Computed values

* In4AlAs3Sb2 (space group R3m): r2SCAN+rVV10+SOC density of electronic states g(E) within roughly 0.2 eV on either side of the Fermi level 0.018 states/eV per atom
* Al2 Bi1 In1 P2 (space group Cm): hybrid DFT (HSE06) computed bandgap 1.1 eV
* V3Cu (space group Pm-3n): DFT (PBEsol) min. optical phonon freq. at Γ (imag. as negative) 146.5 cm^-1
* F8 In1 Pd2 (space group C2/m), -1% uniaxial deformation along [010]: DFT (r2SCAN) average volume per atom 14 Å3/atom
* Ba1 Cl8 Sr3 (space group Pm-3m): PET-MAD-S 1.6 (machine-learned potential) K0 37 GPa
* Sc2S2Se (space group Immm): PET-MAD-S 1.6 (machine-learned potential) Voigt–Reuss–Hill shear modulus 38.52 GPa, E_Hill 94.07 GPa, Voigt-Reuss-Hill Poisson ratio ν_VRH 0.221, longitudinal wave speed cL in a polycrystal 5.641 km/s, polycrystalline transverse sound velocity 3.376 km/s, θD from elastic constants 391.6 K
* Nb1 Ru1 Zr1 (space group I4mm), at the lattice parameters of TaNbRu: DFT (r2SCAN) (remark: without LO-TO splitting) ω_max(Γ) 284 cm^-1
* LiNbO3-type ZnGeO3 (space group R3c), +5.4% shear strain between [1-100] and [11-20]: DFT (PBEsol) strain energy 9.800 meV per atom, stress in shear 6.059 GPa
* As1 S2 Sc1 (space group P1): DFT (r2SCAN) min. optical phonon freq. at Γ (imag. as negative) 72.07 cm^-1, one-third of the trace of the high-frequency dielectric tensor 7.141, direction-averaged n(0) 2.672
* As1 Bi4 Ga1 In4 (space group Imm2): PET-OMat-S (machine-learned potential) E_f 0.0 eV/atom
* Cd4SnSe5 (space group I4/mmm), -2% uniaxial strain along [110]: DFT (PBEsol) (remark: without LO-TO splitting) ω_max(Γ) 161 cm^-1
* Cu3 Mo1 (space group Fm-3m): DFT (r2SCAN) computed bandgap 0.0 eV